We ran r²SCAN+rVV10 on PuOF2 [P63/mmc] and found that its formation energy is -3.75 eV per atom.
We ran GGA-PBE on ScNi2Ga intermetallic [P63/mmc] and found that its formation energy is -0.57 eV per atom.